Computed values

## single N-for-O substitution in an amorphous oxide with cation composition In:Ga:Zn = 4:2:3, O site, first shell in the undefected cell: 2 Ga at 1.89, 1.92 Å + 2 In at 2.29, 2.30 Å
HISS results
remark: a learned potential made the glass; not checked against measurements, and a related check on crystals missed; one site in one model
energy change on filling the oxygen vacancy from ½N₂ (charge 0 before and -1 after, Fermi level at the conduction band edge, negative if favourable): -1.24 eV
energy change on filling the oxygen vacancy from ½N₂ (charge +2 before and -1 after, Fermi level at the conduction band edge, negative if favourable): -0.65 eV

## clean NiSi(010) slab (Miller indices referred to the Pnma cell with b shortest), surface Ni atom (bonded to 4 Si, and to Cl of the adsorbate; 0.1 Å above the adsorbate-free surface's top heavy atom) beside reacted BCl3 (split into BCl2 (on Ni and Si) and Cl (on Si)), adsorbate coverage of 0.89 per nm²
r²SCAN ΔSCF on r²SCAN+rVV10 geometries results
remark: its lab check passed, but had no case like this; the thin slab distorts; the surface is metastable, as it has a lower form; its calibration, in a metal, may not carry over; other products may be lower
binding energy of the Ni 2p3/2 photoemission line (zero at the Fermi level, calibrated using one measured line): 852.76 eV

## amorphous multicomponent oxide with In, Ga and Zn cations in a mole ratio of 1:1:4, Zn atom (bonded to 4 O; 3.12 Å from the defect) at interstitial H (charge -1; as a hydroxyl; nearest metals Zn at 2.5 Å, Zn at 2.5 Å, Zn at 2.5 Å, Zn at 2.6 Å and Zn at 3.1 Å)
r2SCAN meta-GGA results
remark: such values missed their lab check; a learned potential made the glass; metals trap two of the electrons, and in HSE06 such forms are almost never as stable as charge +1
⁶⁷Zn NMR quadrupolar coupling parameter C_Q: 19.0 MHz
electric-field-gradient (EFG) asymmetry η: 0.72

## AsNb (space group I4₁md), unsupported (100) film with a thickness of 1.21 nm, made, 7 monolayers
PBEsol on rescaled r²SCAN geometries results
remark: not checked against measurements
energy per atom relative to the bulk crystal at 0 K: 0.455 eV atom⁻¹
effective surface energy γ_eff at 0 K (excess energy per nominal area): 2.54 J/m^2

## adsorbate-free Mo (110) facet, C atom (in C2H5; bonded to 2 H and C, and to 3 Mo of the surface) of the adsorbed product of the step ZnEt2 → ZnEt* + Et*, adsorbate coverage of 0.89 per nm²
r²SCAN ΔSCF on r²SCAN+rVV10 geometries results
remark: not checked against measurements; the product may have lower forms
C 1s binding energy shift relative to C bonded to 3 H and C in gas-phase diethylzinc, after adding the work function of the adsorbate-free surface: -1.16 eV
initial-state part of the C 1s shift (relative to C bonded to 3 H and C in gaseous ZnEt2, after adding the adsorbate-free surface's work function): 2.38 eV
final-state (screening) part of the C 1s shift (relative to C bonded to 3 H and C in gaseous ZnEt2, after adding the adsorbate-free surface's work function): -3.54 eV

## a free-standing (-111) film of 6 cation layers cut from monoclinic (P21/c) ZrO2, bare, doped with 2 La for Zr and 1 O vacancy per 44 Å² cell, dopants in the second cation layer
one-shot HSE06 on r²SCAN+rVV10 orbitals and geometries results
remark: the same calculation in r2SCAN+rVV10 missed its lab check
segregation energy E_seg relative to the centre of the film (negative if favourable): -0.275 eV per La

## W-segregated Mo(110)/Ru(0001) coincidence interface, areal solute density 1/1.05 nm⁻², commensurate 15:16 surface cells, θ = 24.7°, ε(Ru) = 3%, 0.9%
DFT (PBEsol) results
remark: the same calculation in r2SCAN missed its lab check; an idealized interface, with no sites tried inside the Ru
solute-induced change in the work of separation per solute atom in the Rice-Wang model, solute on the Mo side after fracture (negative = embrittling): 0.00 eV

## spinel CuRh₂S₄ (space group Fd-3m), crystal structure from r2SCAN
DFT (PBEsol) results
specific Sharvin conductance, (001) plane: 0.270 ×10¹⁵ S/m²
specific Sharvin conductance, (110) plane: 0.295 ×10¹⁵ S/m²
specific Sharvin conductance, (111) plane: 0.307 ×10¹⁵ S/m²

## free pair of neutral argon and tungsten atoms, Φ = V/V_C, with V_C the bare-nucleus Coulomb repulsion, lowest electronic state found
scalar-relativistic r²SCAN results
remark: not checked against measurements; lacks spin-orbit coupling, which matters here
screening function χ at an internuclear separation of 2.8 Å: 2.86e-05
screening function χ at an internuclear separation of 3 Å: 1.45e-05
screening function χ at an internuclear separation of 3.25 Å: 4.64e-06

## W (space group Im-3m), substitutional Sb on the W site at the 1/2⟨111⟩ screw dislocation, Burgers vector b = 1/2⟨111⟩, ξ = ⟨111⟩, linear defect density of 1 per 8.2 Å
DFT (PBEsol) results
shortest interatomic distance to Sb at the core: 2.71 angstrom
Löwdin atomic charge of Sb at the dislocation core: 0.09 e
core-centre distance of the minimum-energy site: 1.5 angstrom
excess Voronoi volume of its most stable site in the clean dislocation core: 3.4 %

## the reaction Rh(CH2CHCH2)3(g) + 51/2 O3(g) → Rh(s) + 9 CO2(g) + 51/2 O2(g) + 15/2 H2O(g)
optB88-vdW//rev-vdW-DF2 results
remark: this method missed its lab check, putting depositions too far uphill
electronic reaction energy ΔE_r: -89.11 eV
free energy of reaction, ΔG_r, at 200 °C and a partial pressure of 1 bar for each gas: -99.29 eV
free energy of reaction, ΔG_r, at 300 °C and a partial pressure of 1 bar for each gas: -101.52 eV
free energy of reaction, ΔG_r, at 400 °C and a partial pressure of 1 bar for each gas: -103.69 eV

## reaction Ti(N(CH3)2)3Cp(g) + 2 SiHCl3(g) + 3 H2(g) → TiSi2(s) + 3 CH3NCH2(g) + 5/2 C2H4(g) + 6 HCl(g)
CCSD(T) with measured sublimation enthalpies and rev-vdW-DF2's formation energy of the solid results
ΔH_rxn(298 K): 8.02 eV

## the reaction SiH2* → SiH* + H* on Si-terminated NiSi2(111)
RPBE//rev-vdW-DF2 results
activation energy (E_a) relative to the adsorbed reactant state: 0.37 eV

## crystalline InGaZnO₄ (R3m) containing 4.9×10²⁰ cm⁻³ of substitutional Ti on 4% of the Ga positions, ordered uncharged dopants in a crystal with separate gallium and zinc layers, r2SCAN-optimized lattice of the undoped material, spin-orbit effects ignored
LAK on r²SCAN geometries results
remark: not checked against measurements
center of gravity of the titanium d level in the conduction band referenced to the valence band maximum: 3.52 eV
bottom of the Ti d level in the conduction band, measured from the valence band maximum: 3.28 eV
E_max(Ti d level in CB) − E_v: 3.92 eV
filling fraction of the Ti d band within the conduction band: 0.0 %
fraction of the conduction-band Ti d level localized on Ti: 67 %

## amorphous multicomponent oxide with In, Ga and Zn cations in a mole ratio of 1:3:6, Ga atom (with a share of the trapped electrons; neighbours O at 1.85, 1.90 and 1.91 Å; nearest metal Ga at 2.37 Å; 4.1 Å from the defect) at an O vacancy holding one H (charge -1; as H on metal; the missing O was bonded to 1 Ga and 3 Zn; nearest metals Ga at 1.8 Å, Zn at 1.9 Å, Zn at 2.2 Å, Zn at 2.6 Å and Zn at 3.3 Å)
r²SCAN ΔSCF results
remark: not checked against measurements; a learned potential made the glass; metals trap two of the electrons, and in HSE06 such forms are almost never as stable as charge +1; without the cell's charged background, about 0.2 eV higher per unit of positive charge
core-electron binding energy shift ΔCEBE of Ga 2p from the Ga mean in the defect-free film: -0.28 eV

## gas-phase ion-pair formation e⁻ + WO(OMe)2 → W(OMe)2⁺ + O⁻ + e⁻
PBE0-D3(BJ)//ωB97X-D3(BJ) results
remark: not checked against measurements
thermochemical threshold at 0 K: 12.31 eV